formula	functional	remark	relative energy of the membrane-crossing TS (free gas + sheet = 0) [eV]	translocation barrier measured from the physisorption minimum [eV]
single HF molecule on freestanding graphene with a pore formed by removing two fused rings (ten carbons) and capping each of the 8 edge atoms with one H	HSE06-D3(BJ) on r2SCAN+rVV10 geometries	r2SCAN+rVV10 missed its lab check on the few such cases measured; partly strain, at r2SCAN+rVV10's lattice constant	0.080	0.264